DFT results

Calculations on a nanosheet of zirconium disulfide with PBEsol yield an ionisation energy of 6.37 eV. With r2SCAN, we obtain for a nanosheet of aluminum iodide (biaxial strain ε_∥ = +2%) an ionisation energy of 6.63 eV. Calculations on a sheet of ZrPtSe2Te2 (+3% biaxial strain in its plane) with revTPSS (remark: doubtful) yield an ionisation energy of 5.12 eV. Calculations on a nanosheet of ordered In₀.₅Ga₀.₅Se (+1.6% in-plane uniaxial strain perpendicular to the shortest lattice vector) with HSE06+D3(BJ) (remark: doubtful: the step to a band edge, which was taken from another method's bands, may not hold here) yield an ionisation energy of 6.31 eV. With AM05, we obtain for a nanosheet of gallium selenide (biaxial strain ε_∥ = +2.4%) an ionisation energy of 5.67 eV. With PBE+D3, we obtain for a nanosheet of BaSn₃O₄ (in the unit cell of PbSn₃O₄) (remark: doubtful) an ionisation energy of 4.99 eV. With PBEsol, we obtain for a nanosheet of ordered W₀.₅Mo₀.₅S₁.₇₅Se₀.₂₅ (biaxial strain ε_∥ = +1%) (remark: doubtful) an ionisation energy of 5.63 eV. Calculations on a nanosheet of Hf₂TiS₆ (biaxial strain ε_∥ = +1%) with LDA yield an ionisation energy of 6.34 eV. Calculations on a nanosheet of ScInSb₂Te₆ with PBEsol (remark: doubtful) yield an ionisation energy of 4.84 eV. With PBE, we obtain for a nanosheet of ordered GaSe₀.₅S₀.₅ (biaxial strain ε_∥ = +4%) (remark: doubtful) an ionisation energy of 5.75 eV. With LDA, we obtain for a nanosheet of ordered Sn₀.₅Ge₀.₅Se (remark: doubtful) an ionisation energy of 4.34 eV. Calculations on a nanosheet of molybdenum diselenide with PBEsol yield an ionisation energy of 5.38 eV. With RPBE, we obtain for a nanosheet of CdTiCl₆ an ionisation energy of 7.86 eV. Calculations on a nanosheet of molybdenum ditelluride (+1.6% in-plane uniaxial strain perpendicular to the shortest lattice vector) with LDA yield an ionisation energy of 5.13 eV. With optB88-vdW, we obtain for a nanosheet of platinum dioxide an ionisation energy of 7.41 eV. Calculations on a sheet of VReS4 with PBEsol yield an ionisation energy of 5.72 eV. Calculations on a nanosheet of platinum diselenide with RPBE yield an ionisation energy of 5.63 eV. With r2SCAN, we obtain for a sheet of AlNbAs2I2 (remark: doubtful) an ionisation energy of 5.96 eV. With PBE, we obtain for a sheet of Mo2SSe3 (-3% uniaxial strain along a shortest lattice vector) (remark: doubtful) an ionisation energy of 5.22 eV. Calculations on a sheet of WTe2 with HSE03 yield an ionisation energy of 4.93 eV. With AM05, we obtain for a sheet of SnSe2 an ionisation energy of 6.04 eV. With WC, we obtain for a sheet of ZrSnS4 an ionisation energy of 6.59 eV. Calculations on a nanosheet of SnSSe with LDA (remark: doubtful) yield an ionisation energy of 6.18 eV. With WC, we obtain for a nanosheet of germanium disulfide (-1.5% in-plane uniaxial strain perpendicular to the shortest lattice vector) an ionisation energy of 5.41 eV. Calculations on a sheet of GeSb2S4 with PBEsol (remark: doubtful) yield an ionisation energy of 5.03 eV. With HSE06@PBE, we obtain for a nanosheet of Bi₅SbSeTe₈ an ionisation energy of 5.52 eV. Calculations on a nanosheet of NbOBrI with r2SCAN yield an ionisation energy of 5.64 eV. Calculations on a nanosheet of ordered In₀.₅Ga₀.₅S₀.₂₅Se₀.₇₅ with RPBE (remark: doubtful) yield an ionisation energy of 5.64 eV. Calculations on a nanosheet of BiPS₃ with PBE+D3(BJ) yield an ionisation energy of 5.57 eV. Calculations on a nanosheet of Bi₄Sb₂Te₉ with HSE06 yield an ionisation energy of 5.42 eV. With r2SCAN, we obtain for a nanosheet of ordered W₀.₂₅Mo₀.₇₅S₂ (uniaxial strain of +4.5% parallel to the shortest primitive vector, no Poisson relaxation) an ionisation energy of 5.89 eV. Calculations on a nanosheet of ordered In₀.₅Ga₀.₅O with PBE0@PBE (remark: doubtful) yield an ionisation energy of 7.19 eV.